* Pd3Fe [Pm-3m], on the lattice of Ni3Fe: PBE average nearest-neighbour interatomic distance 2.504 Å, Pd-site bond length averaged over the 12 nearest neighbours 2.504 Å
* Cd3B2Pb3C2 [P-6m2], at 4 GPa: SCAN theoretical bandgap energy 0.0 eV
* CoNiSi2 [P4/mmm], -1.2% biaxial strain in the (100) plane: PBEsol cell volume per atom 11 Å3/atom
* Sn2GeSe6, ultrathin sheet: TPSS CBM depth below vacuum 5.4 eV